Calculated properties

- SiO2(101) (α-cristobalite, 4.9 Cl nm⁻²), O atom (bonded to Si and Cl of the surface) of reacted atomic O (turned into ClO (with Cl from the slab, on Si)), θ = 0.61 nm⁻²: PBEsol ΔSCF on r²SCAN+rVV10 geometries (remark: its lab check passed, but had no case like this; other products may be lower; less sure, as electrons probably drifted into a level that the hole pulls down) core-level O 1s binding energy (from the vacuum level of the adsorbate-free surface, calibrated to one measured line) 539.29 eV, core-level O 1s binding-energy shift (relative to the substrate's own line) 0.88 eV
- non-crystalline HfSiO4, reaction Hf-O + H2O → Hf-OH + H-O of one molecule with one Hf-O bond, attack at the Hf of one HfO6 unit, on a typical 2.24 Å bond whose leaving O is linked to 1 Si and 2 Hf at 104° and 127° to it: transition-state theory on r²SCAN+rVV10 (remark: not checked against measurements; a learned potential made the glass; other bonds change too; may be several orders of magnitude too high; the search is unsure in glasses with a metal; includes the molecule's move from another atom, where it may react more easily; the attacked bond doesn't fully break; no tunnelling or back reaction) log10 of the rate constant in s⁻¹ (once the molecule is beside the bond, 25 °C) -5.5
- wurtzite GaN with La on 16.7% of the cation sites, (0001) film at -3% biaxial strain, one quasi-random Ga40La8N48 cell, lowest unconstrained path found for polarization reversal in 48 formula units: DFT-PBEsol (remark: not checked against measurements) switching barrier 69.2 meV per formula unit
- HfZrO4 (Pc), vacancy of Zr, an ordered alloy, in its lowest form at each charge: DFT-HSE06 (remark: not checked against measurements) transition level above the valence band top at a hydrostatic volume change of -1.5% (-2/-4) 2.026 eV, transition level above the valence band top at a hydrostatic volume change of +1.5% (-2/-4) 1.934 eV, transition level above the valence band top at -2% biaxial strain in the (001) plane (-2/-4) 2.123 eV, transition level above the valence band top at +2% biaxial strain in the (001) plane (-2/-4) 1.849 eV, transition level above the valence band top at -1% strain under uniaxial stress along [100] (-2/-4) 2.003 eV, transition level above the valence band top at +1% strain under uniaxial stress along [100] (-2/-4) 1.954 eV
- dissociation of adsorbed SiCl3I into adsorbed SiCl3 and I on the Ni/Si-terminated NiSi(111) surface: RPBE//rev-vdW-DF2 (remark: the reactant is unbound in this method, so this means little) activation barrier from the adsorbed reactant 0.64 eV
- the aqueous cleavage of the Si-H bond of SiH(SiH3)2-H (a cluster model of silicon) by water (helped by NH3), 3 further explicit waters, etchant at 1 mol/L, associative path: ωB97M-V/C-PCM//B3LYP-D4 (remark: this method missed its lab check) Gibbs energy barrier at 25 °C (largest rise from the reactants or any minimum reached first) 100.0 kJ/mol, log10 of the Eyring rate per bond in s⁻¹ (25 °C, 1 mol/L of etchant) -4.7
- aluminum on the zinc site with added hydrogen near the interface of a-Al2O3 on a-InGaZn4O7, 0.1 Å deep in a-InGaZn4O7, measured from interface 1: DFT-r2SCAN (remark: one site in one model; the passivant doesn't stay bonded at the defect; not checked against measurements) binding energy (positive if bound) relative to a free H atom (charge +1 before and after) 0.10 eV
- adsorbate-free Cu(111) surface, ordered monolayer of the phosphonic acid C12H11O3P (R-PO(OH)2 → RPO3H* + ½ H2, R = biphenyl-4-yl): r²SCAN+rVV10 on rev-vdW-DF2 geometries (remark: not checked against measurements; a small difference, which magnifies errors) reaction energy per added molecule (on going from 3.64 to 4.55 per nm², negative if favourable) -2.0 eV, reaction energy per added molecule (on going from 4.55 to 5.21 per nm², negative if favourable) 2.6 eV
- amorphous InGaZnO4 (a-InGaZnO4), O atom (bonded to 1 In and 2 Ga; 2.92 Å from the defect) at an O vacancy holding one H (charge +1; as H on metal; the missing O was bonded to 1 In and 3 Zn; nearest metals Zn at 1.8 Å, Zn at 2.0 Å, In at 2.2 Å, Zn at 2.6 Å and Ga at 3.3 Å): DFT-r2SCAN (remark: not checked against measurements; a learned potential made the glass; without the cell's charged background, about 0.2 eV higher per unit of positive charge; with the core hole its sign may differ) initial-state O 1s binding-energy shift (relative to its element's mean in the defect-free film) -0.01 eV, initial-state O 1s binding-energy shift (relative to the same atom without the defect) 0.23 eV
- Ti in place of Hf at the 180° domain wall on (010) in polar orthorhombic (Pca21) Hf0.5Zr0.5O2, with the tetragonal pattern reversed and the polar layers in register, which is locally Pbca, cations ordered in planes that alternate along c, charge 0, defect at (0, 0, 0) of the non-polar parent's cell, one defect per 53 Å² of wall, wall moving with oxygen crossing the cation plane: r²SCAN+rVV10 (remark: not checked against measurements) barrier for the wall to step through the defect (easier direction) 0.653 eV, barrier for the wall to step through the defect (harder direction) 0.661 eV, highest overall climb for the wall to pass the defect (easier direction) 0.789 eV, highest overall climb for the wall to pass the defect (harder direction) 0.790 eV, barrier for the same area of wall without the defect 0.743 eV
- fluorinated silica glass (SiOF) at 7 at.% F (simulated as Si36F8O68), reaction Si-F + H2 → Si-H + HF of one molecule with one Si-F bond, at one 1.58 Å bond picked for a low product, with the attacked Si bonded to 1 F and 3 O, and the leaving F to 1 Si, with the molecule beside it, before it reacts: r²SCAN+rVV10 (remark: the glass is a bond-switching model) distance from the attacked Si to the leaving F 1.58 Å, distance from the attacked Si to the molecule's attacking H 3.99 Å, distance from the molecule's attacking H to the transferred H 0.74 Å, distance from the leaving F to the transferred H 3.09 Å
- Al–N bond cleavage by aqueous H3PO4 in [Al(OH)3–NH2]⁻ (a cluster model of AlN in alkaline solution), 3 additional explicit water molecules, 1 M etchant, pathway in which the metal first binds the incoming group: ωB97M-V/SMD//B3LYP-D4 (remark: this method missed its lab check; includes the metal's uptake of water; the metal may hold too few waters) electronic energy of the reactant complex relative to the separated reactants -171.8 kJ/mol, electronic energy of the first transition state relative to the separated reactants (Al-O forms) -164.1 kJ/mol, electronic energy of the intermediate relative to the separated reactants (with the bond whole and a new group other than water on the metal) -207.8 kJ/mol, electronic energy of the second transition state relative to the separated reactants (Al-N breaks) -165.8 kJ/mol, electronic energy of the product complex relative to the separated reactants -212.7 kJ/mol